Calculated properties

- CsReCl₆ (No. 148): r2SCAN+rVV10 density of states at the Fermi energy 0.48 per eV per atom